BaBSe3 (space group P21/c) by r²SCAN+rVV10 => hole effective mass along [010] 0.73 m₀, m*h (7° off [101̄]) 1.6 m₀, m*h (20° off [101]) 2.9 m₀